HfW2Si6 (space group C222); GGA-PBEsol; B0: 199 GPa
LaPtAs (space group I4_1md), (110) plane strained biaxially by +3%, remaining dimensions unchanged; r²SCAN (remark: without LO-TO splitting); highest phonon wavenumber at q = 0 (without LO–TO splitting): 196 cm^-1
Ba6Se3TeS2 (space group C2/m), (001) plane strained biaxially by -3%, remaining dimensions unchanged; r²SCAN (remark: without LO-TO splitting); highest phonon wavenumber at q = 0 (without LO–TO splitting): 204 cm^-1
BaCuGe (space group P6_3/mmc); r²SCAN; computed Eg: 0.0 eV